Q: What does DFT-PBEsol give for rhombohedral Zn2HgMg2Se5 in R3m (remark: without LO-TO splitting)?
A: The top zone-centre optical mode is 319 cm⁻¹.

Q: What does DFT (r2SCAN) give for Sr4SnTe5 in R-3m (remark: without LO-TO splitting)?
A: The top zone-centre optical mode is 161 cm⁻¹.

Q: What does SG4 give for rhombohedral BiLi2Na in R3m (remark: without LO-TO splitting)?
A: The top zone-centre optical mode is 368 cm⁻¹.

Q: What does PET-OMat-S (machine-learned potential) give for tetragonal SnCaAs2 in I-42d (remark: without LO-TO splitting)?
A: The top zone-centre optical mode is 223 cm⁻¹.

Q: What does MACE-MPA-0 (machine-learned potential) give for rhombohedral RhAgTe2 in R-3m (remark: without LO-TO splitting)?
A: The top zone-centre optical mode is 221 cm⁻¹.

Task: estimate the DFT (r2SCAN) result for Cd4SnS4Te in R3m (remark: without LO-TO splitting).
Answer: top zone-centre optical mode 256 cm⁻¹

Q: What does rVV10 give for orthorhombic PtAsO2F6 in Cmmm (remark: without LO-TO splitting)?
A: The top zone-centre optical mode is 966 cm⁻¹.

Q: What does DFT-PBEsol give for SnC5Si2 in Amm2 (remark: without LO-TO splitting)?
A: The top zone-centre optical mode is 1197 cm⁻¹.

Task: estimate the HSE06+D3(BJ) result for VN2F4 in P-1 (remark: without LO-TO splitting).
Answer: top zone-centre optical mode 2480 cm⁻¹

Q: What does DFT-PBEsol give for rhombohedral MoV3Ta2 in R-3m (remark: without LO-TO splitting)?
A: The top zone-centre optical mode is 404 cm⁻¹.

Task: estimate the PET-MAD-S 1.6+D3(BJ) (machine-learned potential) result for trigonal Zn5MgO6 in P31m (remark: without LO-TO splitting).
Answer: top zone-centre optical mode 558 cm⁻¹

Task: estimate the DFT-PBEsol result for hexagonal Mo2P3 in P-6m2 (remark: without LO-TO splitting).
Answer: top zone-centre optical mode 555 cm⁻¹